Computed values

copper tin telluride Cu2SnTe3 (space group Cc, No. 9) by DFT (PBE) => mean distance d_avg of the 4 nearest atoms from the Te site 2.689 Å
magnesium cadmium zinc telluride MgCd2ZnTe4 (space group Cm, No. 8) by DFT (PBEsol) => mean distance d_avg of the 4 nearest atoms from the Te site 2.764 Å
magnesium cadmium zinc telluride Mg3CdZn2Te6 (space group Pm, No. 6) by DFT (r2SCAN) => mean distance d_avg of the 4 nearest atoms from the Te site 2.757 Å